Computed values

| compound | space group | system | functional | calculated minimum direct energy gap [eV] |
|---|---|---|---|---|
| Ti2Pt2PbSi | #160 | same cell size and shape as Ti2Pt2GeSi | GW (G₀W₀@r²SCAN) | 1.708 |